We ran ωB97M-V//ωB97X-D3(BJ) on the gas-phase reaction CoCp(CO)2 + Si(NH2)4 → Co(NH2)(CO)2 + Si(NH2)3(cyclo[CHCHCHCHCH]) (second reactant: a molecular model of an amino group; surface modeled: silicon nitride) (remark: not checked against measurements; a ground state's spin is unsure) and found that its reaction enthalpy at 298 K is 213.7 kJ/mol, its Gibbs energy of reaction at 100 °C and 1 bar is 187.1 kJ/mol, its Gibbs energy of reaction at 200 °C and 1 bar is 180.6 kJ/mol, its Gibbs energy of reaction at 300 °C and 1 bar is 174.1 kJ/mol and its Gibbs energy of reaction at 400 °C and 1 bar is 167.6 kJ/mol.